First-principles data

CuAu-ordered Ga<sub>0.5</sub>Al<sub>0.5</sub>As (No. 115), Cu at the Ga position, an ordered alloy; hybrid DFT (HSE06); r<sub>min</sub>(Cu–As), charge state q = 0 2.38 angstrom; off-centre displacement of the Cu atom at charge 0 0.04 angstrom; r<sub>min</sub>(Cu–As), charge state q = -1 2.39 angstrom; off-centre displacement of the Cu atom at charge -1 0.02 angstrom; r<sub>min</sub>(Cu–As), charge state q = -2 2.39 angstrom; off-centre displacement of the Cu atom at charge -2 0.01 angstrom